Simulation summary

Formula  Symmetry  System  Functional  Remark  Result
tetragonal AlCuSe4Sn  I-4  hydrogen interstitial (H(i)), in the growth that favours it most  r2SCAN+rVV10 with HSE06 band edges  further charges may be stable  formation energy with Fermi level at valence band top (charge +1) 0.66 eV; formation energy with Fermi level at valence band top (charge 0) 1.94 eV; formation energy with Fermi level at valence band top (charge -1) 3.04 eV
monoclinic MoO6Si2  C2/c  (11-1) face, O-terminated, with Si beneath, from the bulk band edges  r2SCAN+U  -  electron affinity 6.02 eV